| Compound | Space group | Case | Functional | Remark | Result |
|---|---|---|---|---|---|
| Mo5Si3 | I4/mcm | W5Si3-type structure, in tension along [001], other stresses relaxed | r²SCAN | past the first instability in r2SCAN | d(Mo–Mo) (most elongated Mo–Mo bond, tensile strain ε = 40%) 3.426 Å; d(Mo–Mo) (most elongated Mo–Mo bond, tensile strain ε = 42.5%) 3.487 Å; d(Mo–Mo) (most elongated Mo–Mo bond, tensile strain ε = 45%) 3.548 Å |
| a-InGaZnO (In:Ga:Zn = 1:1:2) | - | Zn atom (bonded to 5 O; to 4 O without the defect; 3.60 Å from the defect) at an O vacancy holding one H (charge -1; as H on metal; the missing O was bonded to 2 In and 2 Zn; nearest metals Zn at 1.7 Å, Zn at 2.0 Å, In at 2.1 Å, In at 2.1 Å and In at 3.1 Å) | LAK on r2SCAN geometries | such values missed their lab check; a learned potential made the glass; it may ionize in a larger cell; metals trap two of the electrons, and in HSE06 such forms are almost never as stable as charge +1 | QCC C_Q for Zn-67 -16.1 MHz |
| N_Si close to the SiO2–Si(001) interface | - | 2.9 Å into the Si from interface 2, at a site bonded to 4 Si, Fermi level at the VBM of Si, against N2 molecules and Si | HISS | one site in one model; not checked against measurements | E_f (q = +1) 1.46 eV; E_f (q = 0) 1.69 eV; E_f (q = -1) 2.88 eV |
| α-Al2O3 | R-3c | zirconium at the aluminum position complexed with calcium at the aluminum position, charge -1, spin 1/2, about C3 symmetry, nucleus: Al with 6 O at 1.81 to 2.00 Å, 2.89 Å from the atom with the most spin, mean of 3 alike | PBEsol on HSE06 geometries | - | e²qQ/h of ²⁷Al 4.43 MHz; local spin population from Voronoi analysis 0.003 electrons |
| amorphous Ga-Zn mixed oxide with a molar Ga-to-Zn ratio of 5:1 | - | O atom (bonded to 2 Ga and 1 Zn; 3.83 Å from the defect) at interstitial H (charge +1; as a hydroxyl; nearest metals Ga at 2.5 Å, Ga at 2.6 Å, Ga at 3.1 Å, Ga at 3.4 Å and Ga at 3.5 Å) | HSE06 on r2SCAN geometries | such values missed their lab check; a learned potential made the glass | ¹⁷O QCC (C_Q) 5.38 MHz |
| aqueous-phase scission of the gallium–nitrogen bond in GaF2(H2O)-NHGa(OH)2(H2O) (a molecular model for GaN) by the HF2⁻ ion | - | 3 further explicit waters, etchant at 1 mol/L, a path on which the metal first binds the new group | ωB97M-V/C-PCM//B3LYP-D4 | this method missed its lab check; rough, as its top isn't a saddle; the metal has fewer neighbors than in many solids, so may react far more easily than its film; the metal may hold too few waters; ωB97M-V's barriers on metals are below measured ones; forms with a further bridge, which can be much lower, were left out | overall free-energy barrier ΔG‡ (25 °C, largest climb from the reactants or any earlier minimum) 44.1 kJ/mol; per-bond log10 TST rate (rate in s⁻¹) for 1 M etchant at T = 25 °C 5.1 |
| amorphous In-Zn oxide (In:Zn = 1:5) | - | Zn atom (bonded to 4 O; 2.52 Å from the defect) at interstitial H (charge -1; as a hydroxyl; nearest metals Zn at 2.5 Å, Zn at 2.5 Å, Zn at 2.5 Å, Zn at 2.6 Å and Zn at 3.1 Å) | HSE06 on r2SCAN geometries | such values missed their lab check; a learned potential made the glass; it may ionize in a larger cell; metals trap two of the electrons, and in HSE06 such forms are almost never as stable as charge +1 | QCC C_Q for Zn-67 -20.9 MHz |
| substitutional F at the O site in amorphous Ga2O3 | - | mean over sites, Fermi level at the conduction band minimum, against ½F2 and ½O2 | r²SCAN | a learned potential made the glass; not checked against measurements | E_f (q = +1) 0.08 eV |
| HfZrO4 | Pc | silicon at the hafnium position, net spin 0 μB at charge 0 and 1 μB at charge -1, in a metastable form at charge -1 | DD-r2SCAN | it has rearranged away from the named sites; from an extrapolated curve; such barriers missed their lab check, and real ones can be far lower | classical electron trapping barrier from configuration-coordinate potential energy curves, defect charge 0 before capture 0.02 eV; Marcus barrier height for electron trapping at the defect with charge 0 0.03 eV |
| MgZnO2, Pmc2₁ phase, with 6.25% of Zn replaced by Zr (1.3 × 10^21 cm^-3) | - | ordered alloy, periodic array of neutral dopants, at the undoped r2SCAN lattice, no spin-orbit coupling | TASK on r2SCAN geometries | not checked against measurements | computed VBM-referenced mean energy of the in-gap impurity band (IB) 3.31 eV; computed onset of the in-gap impurity band (VBM set to zero) 3.04 eV; computed energy above the VBM of the top of the impurity band in the bandgap 3.37 eV; electron occupancy of the impurity band in the bandgap 100 %; dopant (Zr) contribution to the in-gap defect band 3 %; combined contribution of the sites adjacent to the Zr dopant to the in-gap defect band 1 % |
| Ge dangling bond (backed by two Si and one Ge) with N in place of the Ge near the interface of SiO2 on relaxed Si0.25Ge0.75(001) | - | 1.4 Å into the Si0.25Ge0.75 from interface 1 | HSE06 | one site in one model; this method missed its lab check | Fermi contact coupling of 73Ge at the atom carrying the most spin, charge state -1 -336.6 MHz |
| clean InN(0001)-2×2 with In adatoms | - | reaction C3H8(g) → CH(CH3)2* + H* (dissociative adsorption; CH(CH3)2 goes to the In adatom and H to the In rest atom) at an adatom and the nearest rest atom (bare In and bare In), 1.30 nm² cell | transition-state theory on r2SCAN+rVV10 | this method missed its lab check on barriers; its electronic state is in doubt; the path was followed in a higher electronic state; the surface has already gained unpaired spins | log₁₀ of the first-order rate constant for reaction from the adsorbed state, in s⁻¹, at 400 °C -0.4; log₁₀ of the first-order rate constant for reaction from the adsorbed state, in s⁻¹, at 550 °C 1.9; log₁₀ of the first-order rate constant for reaction from the adsorbed state, in s⁻¹, at 700 °C 3.5 |